Computed values

formula	symmetry	method	mean electron mass [electron masses]
Ga₂AlB₂N₅	Imm2	rVV10	0.46
Li₃NbTe₄	P4̄3m	DFT (PBEsol)	1.23
Sr₄O₂SBr₂	C2/m	DFT (r2SCAN)	0.38
HgBe₄SSe₄	R3m	DFT (r2SCAN)	0.31